Calculated properties

formula  symmetry  case  experimental value  method  remark  result
monoclinic Er$_2$MoO$_6$  P2/c  -  -  DFT-HSE06  4f levels left out  calculated least direct gap 3.85 eV
Bi3Os3O11  Pn-3  (111) surface  -  DFT-r2SCAN  -  surface energy 1.23 J/m2
cubic Laves phase TaCr$_2$  -  -  -  r2SCAN+rVV10  -  plasma frequency along a 4.18 eV; plasma frequency along b 4.18 eV; plasma frequency along c 4.18 eV; highest plasma frequency of any direction 4.18 eV
rhombohedral BiGeTe$_3$  R$\bar{3}$  temperature: 600, bands: hse06, carriers: holes, doping: 19  -  strained cells' stresses (r2SCAN+rVV10)  -  longitudinal modulus, as AMSET was given it 43 GPa
orthorhombic ordered Na$_{0.5}$Li$_{0.5}$C$_6$  Immm  -  -  DFT-r2SCAN  -  volume 9.4 Å³/atom
orthorhombic GdYAl$_2$O$_6$(001) surface  Pmn2$_1$  -  -  DFT-r2SCAN  -  surface energy 1.79 J/m2
TiP-type HfAs  -  -  -  DFT-r2SCAN  -  density 10.68 g/cm³; energy above competing phases -194 meV/atom; cohesive energy 5.81 eV/atom; states at Fermi level 0.29 per eV per atom
rock-salt InP  Fm-3m  (210) surface  InP (F-43m): surface energy 0.86 J/m² ((110) face, fracture surface energy)  DFT-r2SCAN  -  surface energy 0.58 J/m2
Li2NiSi  F-43m  -  -  DFT-r2SCAN  -  volume 11.4 Å³/atom
tetragonal silver zinc tin sulfide (Ag$_2$ZnSnS$_4$)  I$\bar{4}$2m  -  -  r2SCAN+rVV10  -  shear modulus 17 GPa; Young's modulus 46 GPa
LiZn3  P-3m1  -  -  DFT-r2SCAN  -  energy above competing phases 25 meV/atom
orthorhombic Lu$_3$As$_2$Se  Immm  -  -  r2SCAN+rVV10  -  net moment 0.00 μB/atom
monoclinic Cu$_2$ZnNiO$_4$  P2/c  -  -  r2SCAN+U  -  shear modulus 63 GPa; Young's modulus 168 GPa
rhombohedral ordered K$_{0.5}$Na$_{1.5}$TaWO$_6$  R$\bar{3}$m  -  -  DFT-r2SCAN  -  volume 12.1 Å³/atom
LiCr(TeO3)2  P3  (10-10) surface  -  r2SCAN+U  -  surface energy 0.85 J/m2
trigonal Rb$_2$NiZn$_6$  P321  -  -  DFT-PBEsol  -  energy of formation -0.06 eV/atom